| Crystal | Symmetry | Functional | Average QTAIM charge of Mg [e] | Average QTAIM charge of Pt [e] | Average QTAIM charge of Cu [e] | Average QTAIM charge of Si [e] |
|---|---|---|---|---|---|---|
| Mg<sub>2</sub>Pt<sub>3</sub>CuSi<sub>4</sub> | P-4m2 | r²SCAN | 1.66 | -2.17 | -0.06 | 0.81 |